Calculated properties

Crystal; System; Method; Remark; Result
GaAs(100)-(2×2), ending in As dimers with one H each; recoil ejection of H from the surface, kick along the outward normal to the H atom, which has 1 H-As bond to the surface and is outermost, 1.28 nm² cell at 0 K; r2SCAN molecular dynamics; not checked against measurements; "outward kinetic energy of the emitted hydrogen atom far from the surface, estimated for a recoil of 3.245 eV 0.08 eV; outward kinetic energy of the emitted hydrogen atom far from the surface, estimated for a recoil of 4.66 eV 1.52 eV"
H/Si(110) (initially one H atop each surface Si) with 0.8 × 10¹⁴ cm⁻² of added HF; recoil ejection of H from the surface, momentum imparted along the outward normal to H lying 1.14 Å below the uppermost atom and held to the surface by 1 H-Si bond, 1.25 nm² surface cell at 0 K; r2SCAN molecular dynamics; not checked against measurements; "outward kinetic energy of the emitted hydrogen atom far from the surface, estimated for a recoil of 4.007 eV 0.02 eV; outward kinetic energy of the emitted hydrogen atom far from the surface, estimated for a recoil of 5.465 eV 1.65 eV"